Simulation summary

1. BaPdP2 (Cmcm): DFT-r2SCAN E<sub>form</sub> -0.9 eV/atom
2. CaMn<sub>2</sub>O<sub>3</sub> (calcium manganese oxide) (Cmmm, no. 65): DFT-PBEsol atomic volume 12 Å3/atom